crystal, space group, functional, result
monoclinic lutetium oxide fluoride, -, rev-vdW-DF2, volume 13.3 Å³ per atom
Ni5Ge, Cmmm, r2SCAN, lattice constant a 3.556 Å; lattice constant b 10.43 Å; lattice constant c 3.519 Å; density 9.318 g/cm³; mean distance to the nearest neighbour 2.467 Å